Calculated properties

Within GGA-PBE, Pt2AgCu intermetallic (Fm-3m) is found to have a theoretical electronic band gap of 0.00 eV.
CuAl3 intermetallic (P-3m1) was studied in rSCAN, where its theoretical electronic band gap equals 0.00 eV.